First-principles data

DD-PBE0 on HSE06 geometries run on monoclinic O₂Zr (P2₁/c, #14), chromium on the zirconium site (Cr_Zr), charge +1, spin 1/2, about C1 symmetry, nucleus: Zr with 7 O at 2.06 to 2.31 Å, 3.33 Å from the atom with the most spin (remark: hardly checked against measurements for such a metal; the isotropic part lacks core polarization) finished: anisotropic component (A∥ − A_iso)/2 of the ⁹¹Zr hyperfine tensor = -1.05 MHz
PBEsol on HSE06 geometries run on ordered Hf₀.₅Zr₀.₅O₂ (Pc, #7), magnesium on the hafnium site next to yttrium on the hafnium site (Mg_Hf–Y_Hf), polar orthorhombic phase, Hf and Zr in alternate (001) planes, charge 0, spin 1/2, about C1 symmetry, nucleus: Zr with 7 O at 2.05 to 2.27 Å, 2.09 Å from the atom with the most spin (remark: a lower, rearranged state exists; the isotropic part lacks core polarization) finished: anisotropic component (A∥ − A_iso)/2 of the ⁹¹Zr hyperfine tensor = 0.38 MHz
HSE06 run on zircon (O₄SiZr), oxygen–silicon divacancy (V_O–V_Si), charge -3, spin 1/2, about Cs symmetry, nucleus: Zr with 7 O at 2.00 to 2.36 Å, 3.71 Å from the atom with the most spin (remark: hardly checked against measurements for such a metal; the orbital term is left out, and may be large; the isotropic part lacks core polarization) finished: anisotropic component (A∥ − A_iso)/2 of the ⁹¹Zr hyperfine tensor = -7.72 MHz